Simulation summary

Within DFT (r2SCAN), an extra Rh atom in organosilicate glass (SiCOH), CH$_2$ bridge fraction 25% (averaged over the lowest-energy site in each cell) (remark: not checked against measurements; the glass is a bond-switching model; inside a band) is found to have a transition level above valence band (+3/+2) of -1.20 eV and a transition level above valence band (+2/+1) of -0.08 eV.
Within ωB97M-V/C-PCM//B3LYP-D4, the aqueous reaction Al(OH)$_2$(H$_2$O)-OSi(OH)$_3$ + H$_3$PO$_4$ (Al–O cleavage, Al silicate cluster model) (3 added explicit waters, c(etchant) = 1 mol/L, via initial addition of the new group to the metal) (remark: this method missed its lab check; includes the metal's uptake of water; the metal may hold too few waters; forms with a further bridge, which can be much lower, were left out) is found to have a Gibbs energy of the third intermediate relative to the separated reactants (with the bond whole and a new group other than water on the metal, 25 °C) of -33.6 kJ/mol and a Gibbs energy of the product complex relative to the separated reactants (25 °C) of -28.4 kJ/mol.